First-principles data

Q: What does optB88-vdW//r²SCAN+rVV10 give for an inhibitor layer of methanesulfonic acid (bound by MeSO3H + OH* → CH3SO3* + H2O) on methyl-terminated amorphous SiO2 with residual OH (2.8 Si-CH3 and 1.4 OH per nm²), a model of SiOCH (1.45 nm² cell) (remark: r2SCAN+rVV10 missed its lab check on layers' densities and losses; another form might fill its gaps; one patch of a glass that a learned potential made; the slab may have a lower form)?
A: The reaction energy per added molecule (from 0 to 0.7 per nm²) is -0.32 eV and the reaction energy per added molecule (from 0.7 to 1.4 per nm²) is 0.80 eV.

Task: estimate the ωB97M-V without VV10//ωB97X-D3(BJ) result for gaseous SiH3(StBu) (name: (tert-butanethiolato)silane).
Answer: dipole moment 1.72 D